r2SCAN+D3(BJ)-ATM gives a neutral aluminum vacancy (site 3 of 4) in In2Al4N3P3 in P3m1, trigonal (48-site supercell) (remark: doubtful) a total spin magnetic moment of the cell of 0.333 Bohr magnetons and a highest spin magnetic moment among all atomic sites of 0.038 Bohr magnetons.
DFT-LDA predicts that a neutral Re interstitial in Re2SeTe3 in P-1 (36-atom cell) (remark: doubtful) has a total spin magnetic moment of the cell of 0.025 Bohr magnetons and a highest spin magnetic moment among all atomic sites of 0.005 Bohr magnetons.
rev-vdW-DF2 gives vanadium incorporated on the tellurium sublattice (3-fold site) in GeAs2Te4 in R-3m, rhombohedral (sublattice concentration 1/16) (remark: doubtful: the moment doesn't fit the electron count, so bands are partly filled on this k-mesh) a total spin magnetic moment of the cell of 1.812 Bohr magnetons and a highest spin magnetic moment among all atomic sites of 1.810 Bohr magnetons.
r2SCAN+D3(BJ) gives silicon incorporated on the nitrogen sublattice (site 1 of 2) in orthorhombic ZnGeN2 in Pna2_1, orthorhombic (sublattice concentration 1/16) a total spin magnetic moment of the cell of 1 Bohr magnetons and a highest spin magnetic moment among all atomic sites of 0.245 Bohr magnetons.
r2SCAN meta-GGA predicts that Te substituting for Cl in PbCO2Cl in C2/m (1 in 8) has a total spin magnetic moment of the cell of 1 Bohr magnetons and a highest spin magnetic moment among all atomic sites of 0.607 Bohr magnetons.
AM05+U predicts that selenium incorporated on the oxygen sublattice (site 1 of 2) in kotoite-type Mn3B2O6 (sublattice concentration 1/24) (remark: not the ground state) has a total spin magnetic moment of the cell of 60 Bohr magnetons and a highest spin magnetic moment among all atomic sites of 4.676 Bohr magnetons.
rVV10 gives arsenic incorporated on the tellurium sublattice (site 1 of 4) in ordered In0.25Al0.75Te in P6_3mc, hexagonal (sublattice concentration 1/24) (remark: doubtful: the moment doesn't fit the electron count, so bands are partly filled on this k-mesh) a total spin magnetic moment of the cell of 0.556 Bohr magnetons and a highest spin magnetic moment among all atomic sites of 0.067 Bohr magnetons.
HSE06 hybrid DFT predicts that a neutral vanadium vacancy in Sc2TiVO6 in R3, rhombohedral (40-site supercell) (remark: not the ground state) has a total spin magnetic moment of the cell of 7 Bohr magnetons.
mBEEF predicts that iron incorporated on the manganese sublattice in LaMnF5 in C2/c, monoclinic (sublattice concentration 1/4) (remark: not the ground state) has a total spin magnetic moment of the cell of 19 Bohr magnetons and a highest spin magnetic moment among all atomic sites of 4.650 Bohr magnetons.
WC predicts that mercury incorporated on the copper sublattice in CaCu2O4 in Pmna, orthorhombic (sublattice concentration 1/8) has a total spin magnetic moment of the cell of 1 Bohr magnetons and a highest spin magnetic moment among all atomic sites of 0.170 Bohr magnetons.
HSE06 hybrid DFT gives chlorine incorporated on the arsenic sublattice in chalcopyrite ZnGeAs2 in I-42d, tetragonal (sublattice concentration 1/16) (remark: doubtful) a total spin magnetic moment of the cell of 0.250 Bohr magnetons and a highest spin magnetic moment among all atomic sites of 0.034 Bohr magnetons.
r2SCAN meta-GGA gives Ca substituting for K (12-fold site) in K4Ru2OCl10 in I4/mmm (12.5% Ca) a total spin magnetic moment of the cell of 1 Bohr magnetons and a highest spin magnetic moment among all atomic sites of 0.869 Bohr magnetons.
r2SCAN+D4 gives a neutral F vacancy (site 3 of 3) in Mg2AgF5 in Cmcm (48-atom cell) a total spin magnetic moment of the cell of 1 Bohr magnetons and a highest spin magnetic moment among all atomic sites of 0.099 Bohr magnetons.
DFT-LDA gives a neutral fluorine self-interstitial in KBrF4 in I4/mcm, tetragonal (24-site supercell) a total spin magnetic moment of the cell of 1 Bohr magnetons and a highest spin magnetic moment among all atomic sites of 0.303 Bohr magnetons.
DFT-LDA gives a neutral sodium vacancy in NaHF2 in Pnnm, orthorhombic (32-site supercell) a total spin magnetic moment of the cell of 1 Bohr magnetons and a highest spin magnetic moment among all atomic sites of 0.134 Bohr magnetons.
DFT (PBEsol) predicts that lead incorporated on the lanthanum sublattice (site 2 of 2) in NaLa2NbO6 in R3, rhombohedral (sublattice concentration 1/6) has a total spin magnetic moment of the cell of 1 Bohr magnetons and a highest spin magnetic moment among all atomic sites of 0.135 Bohr magnetons.
MGGAC gives carbon incorporated on the nitrogen sublattice (site 1 of 7) in Ga2Al5N7 in R3m, rhombohedral (4.76% C doping) (remark: doubtful: the moment doesn't fit the electron count, so bands are partly filled on this k-mesh) a total spin magnetic moment of the cell of 1.202 Bohr magnetons and a highest spin magnetic moment among all atomic sites of 0.303 Bohr magnetons.
r2SCAN meta-GGA gives a neutral H interstitial in InMnGaF6 in P312 (27-atom cell) a total spin magnetic moment of the cell of 14 Bohr magnetons and a highest spin magnetic moment among all atomic sites of 4.400 Bohr magnetons.
r2SCAN meta-GGA gives a neutral titanium vacancy (site 2 of 2) in MgZrTiO5 in Cm, monoclinic (48-site supercell) a total spin magnetic moment of the cell of 2 Bohr magnetons and a highest spin magnetic moment among all atomic sites of 0.625 Bohr magnetons.
mBEEF predicts that In substituting for Co in Mn2CoAl in F-43m (1 in 8) has a total spin magnetic moment of the cell of 67.97 Bohr magnetons and a highest spin magnetic moment among all atomic sites of 3.784 Bohr magnetons.
BEEF-vdW gives a neutral aluminum vacancy (site 1 of 2) in Ga3Al4N7 in C2/m, monoclinic (42-site supercell) (remark: doubtful: the moment doesn't fit the electron count, so bands are partly filled on this k-mesh) a total spin magnetic moment of the cell of 2.01 Bohr magnetons and a highest spin magnetic moment among all atomic sites of 0.157 Bohr magnetons.
r2SCAN meta-GGA predicts that copper incorporated on the iron sublattice in FeB4O7 in Cmcm, orthorhombic (sublattice concentration 1/4) has a total spin magnetic moment of the cell of 13 Bohr magnetons and a highest spin magnetic moment among all atomic sites of 3.608 Bohr magnetons.
DFT (PBEsol) predicts that carbon incorporated on the nitrogen sublattice (site 2 of 3) in YWN3 in Pm, monoclinic (sublattice concentration 1/21) has a total spin magnetic moment of the cell of 1 Bohr magnetons and a highest spin magnetic moment among all atomic sites of 0.306 Bohr magnetons.
DFT (PBEsol) gives tungsten incorporated on the zirconium sublattice in cubic BaZrO3 (sublattice concentration 1/8) (remark: doubtful: the moment doesn't fit the electron count, so bands are partly filled on this k-mesh) a total spin magnetic moment of the cell of 1.333 Bohr magnetons and a highest spin magnetic moment among all atomic sites of 0.536 Bohr magnetons.
r2SCAN meta-GGA predicts that Nb substituting for Sn in rock-salt SnSe in Fm-3m (25% Nb) has a total spin magnetic moment of the cell of 2.969 Bohr magnetons and a highest spin magnetic moment among all atomic sites of 2.358 Bohr magnetons.
vdW-DF-C09 predicts that cobalt incorporated on the aluminum sublattice (site 1 of 3) in Cu3GaAl2Se6 in C2, monoclinic (sublattice concentration 1/8) (remark: doubtful: the moment doesn't fit the electron count, so bands are partly filled on this k-mesh) has a total spin magnetic moment of the cell of 2.282 Bohr magnetons and a highest spin magnetic moment among all atomic sites of 2.003 Bohr magnetons.
BEEF-vdW gives molybdenum incorporated on the selenium sublattice in beta-InSe in P6_3/mmc, hexagonal (sublattice concentration 1/16) a total spin magnetic moment of the cell of 2 Bohr magnetons and a highest spin magnetic moment among all atomic sites of 1.752 Bohr magnetons.
DFT-LDA gives a neutral As vacancy in CsRb2Ag3As2 in R-3m (32-atom cell) (remark: doubtful) a total spin magnetic moment of the cell of 0.001 Bohr magnetons and a highest spin magnetic moment among all atomic sites of 0.000 Bohr magnetons.
DFT (PBEsol) gives a neutral fluorine self-interstitial in ScNiF5 in C2/c, monoclinic (28-site supercell) (remark: not the ground state) a total spin magnetic moment of the cell of 9 Bohr magnetons and a highest spin magnetic moment among all atomic sites of 1.868 Bohr magnetons.
r2SCAN+rVV10 gives antimony incorporated on the cadmium sublattice (site 2 of 2) in ordered Mg0.375Cd0.375Zn0.25Se in P-4, tetragonal (sublattice concentration 1/6) (remark: doubtful: the moment doesn't fit the electron count, so bands are partly filled on this k-mesh) a total spin magnetic moment of the cell of 0.704 Bohr magnetons and a highest spin magnetic moment among all atomic sites of 0.252 Bohr magnetons.
r2SCAN meta-GGA predicts that a neutral F vacancy (site 1 of 4) in Ge2OF4 in Cc (28-atom cell) has a total spin magnetic moment of the cell of 1 Bohr magnetons.
HSE06 hybrid DFT predicts that Br substituting for O (5-fold site) in LaFeO3 in Pnma (1 in 24) (remark: doubtful) has a total spin magnetic moment of the cell of 27 Bohr magnetons.